Computed values

r2SCAN+rVV10 predicts that SnPBr in #156 (remark: without LO-TO splitting) has a highest zone-center phonon of 316 cm-1.